cubic Y$_2$O$_3$ (space group Ia$\bar{3}$), O-site F paired with Y-site Ca, in its lowest form at each charge by HSE06 (remark: the supercell may bias an open shell's anisotropy; it may have changed its form; not checked against measurements) => ε(+1/0) − E$_{VBM}$ at +2% (001) biaxial strain, lowest-energy orientation 0.405 eV